TaNbSi2P2 in P4mm
functional: PBEsol
bulk modulus: 187 GPa

BaNi2Ga2 intermetallic in I4/mmm
functional: SevenNet-0 (machine-learned potential)
bulk modulus: 58 GPa

LaPtSb (lanthanum platinum antimonide) in F-43m
functional: PET-OMat-S (machine-learned potential)
bulk modulus: 86 GPa

Ca3PBr3 in Pm-3m
functional: PBEsol
bulk modulus: 40 GPa

SnSiO3 in R-3
functional: PET-OMat-S (machine-learned potential)
bulk modulus: 44 GPa

Sr4TiSnO8 (strontium titanium tin oxide) in C2/m
functional: MACE-MPA-0 (machine-learned potential)
bulk modulus: 116 GPa

ZnGeSe2 in P3m1
functional: rev-vdW-DF2
bulk modulus: 49 GPa

NiIn4Cu2 intermetallic in I4/mmm
functional: SevenNet-0 (machine-learned potential)
bulk modulus: 88 GPa

Mg3Si2 (magnesium silicide) in P4/mbm
functional: PET-OMat-S (machine-learned potential)
bulk modulus: 60 GPa

NbW4 intermetallic in I4/mmm
functional: SevenNet-0 (machine-learned potential)
bulk modulus: 241 GPa

ordered Ge0.5Si4.5C in Pmm2
functional: PET-MAD-S 1.6 (machine-learned potential)
bulk modulus: 116 GPa

Ta3Ag2Au intermetallic in C2/m
functional: PBEsol
bulk modulus: 192 GPa

Co2HfSi2 (cobalt hafnium silicide) in I4/mmm
functional: PET-OMAD-S (machine-learned potential)
bulk modulus: 189 GPa

K2BeGeCl6 in R3
functional: PBEsol
bulk modulus: 8 GPa

LiGaTe2 (lithium gallium telluride) in R-3m
functional: PBEsol
bulk modulus: 38 GPa

Mg2Al2S3Te2 in P-3m1
functional: MACE-MPA-0+D3(BJ) (machine-learned potential)
bulk modulus: 40 GPa